Computed values

Calculations on CCl2F2 [Fdd2] with DD-r2SCANH yield a computed energy band gap of 10.2 eV.
Calculations on K4Cd4As2BiSb [I4mm] with r2SCANh yield a computed energy band gap of 0.8 eV.